- Au1 Cu3 Ni5 (#44): MACE-MPA-0 (machine-learned potential) energy of formation 0.05 eV/atom
- Cu1 Ga4 Ni2 Y1 (#166): r²SCAN energy of formation -0.42 eV/atom